r²SCAN+rVV10 gives the cubic LaNi2(100)/cubic TaN(100) interface an interfacial work of separation of 2.13 J/m^2, a minimum interfacial distance of 1.91 angstrom and a junction contact potential of 0.171 eV.
r²SCAN+rVV10 gives the ZrSi2-type HfGe2(010)/L10 NbIr(100) interface an interfacial work of separation of 4.56 J/m^2, a minimum interfacial distance of 2.46 angstrom and a junction contact potential of -0.780 eV.
r²SCAN+rVV10 predicts that the rock-salt MgO(100)/cubic NaBr(100) interface, coincidence cell 2 has an interfacial work of separation of 0.285 J/m^2, a minimum interfacial distance of 2.65 angstrom and a dipole potential step across the interface of -0.00222 eV.
r²SCAN+rVV10 gives the cubic SrS(100)/cubic BaZrO3(100) interface, coincidence cell 2 an interfacial work of separation of 0.656 J/m^2, a minimum interfacial distance of 2.66 angstrom and a dipole potential step across the interface of -0.0716 eV.
r²SCAN+rVV10 gives Au(111) on HfO2(111) (baddeleyite structure) (remark: this method failed a lab check: a work of adhesion's change between two substrates) an interfacial work of separation of 0.690 J/m^2, a W_adh (upper limit 2 × metal surface energy) of 0.695 J/m^2 and a contact angle of 116 deg.
r²SCAN+rVV10 predicts that the fcc Al(111)/monoclinic TaTe2(20-1) interface has an interfacial work of separation of 0.626 J/m^2, a minimum interfacial distance of 2.92 angstrom and a junction contact potential of -0.943 eV.
r²SCAN+rVV10 predicts that Fm-3m Ar(110) on I-42d CuGaS2(110) has an interfacial work of separation of 0.177 J/m^2, a minimum interfacial distance of 3.40 angstrom and a dipole potential step across the interface of -0.283 eV.
r²SCAN+rVV10 predicts that the cubic PbSe(100)/rhombohedral GeSb2Te4(0001) interface, coincidence cell 2 has an interfacial work of separation of 0.346 J/m^2, a minimum interfacial distance of 3.49 angstrom and a dipole potential step across the interface of -0.00938 eV.